First-principles data

With vdW-DF2, we obtain for HNCO(ads) on clean Cu(111) (not dissociated, surface concentration 1.14E14 cm-2) a shortest bond length between an C atom of the adsorbate and an Cu atom of the surface of 2.03 Å.